Calculated properties

HSE06 (partly with r2SCAN force constants) + T-matrix and Boltzmann transport gives Pd on Si's site in 3C-SiC (space group F-43m) (charge +2, no free-carrier scattering, 1e20 defects/cm³) (remark: the same calculation in r2SCAN missed its lab check on dopants that give free carriers; the defect's scattering is probably a little low; from a small supercell, whose images affect the defect strongly) a mode-averaged phonon-defect scattering rate at 2 THz with only the interatomic force constants (IFCs) perturbed of 0.12 ns⁻¹, a mode-averaged phonon-defect scattering rate at 3 THz with only the interatomic force constants (IFCs) perturbed of 0.67 ns⁻¹, a mode-averaged phonon-defect scattering rate at 4 THz with only the interatomic force constants (IFCs) perturbed of 2.4 ns⁻¹, a mode-averaged phonon-defect scattering rate at 6 THz with only the interatomic force constants (IFCs) perturbed of 23 ns⁻¹, a mode-averaged phonon-defect scattering rate at 8 THz with only the interatomic force constants (IFCs) perturbed of 140 ns⁻¹ and a mode-averaged phonon-defect scattering rate at 12 THz with only the interatomic force constants (IFCs) perturbed of 66 ns⁻¹.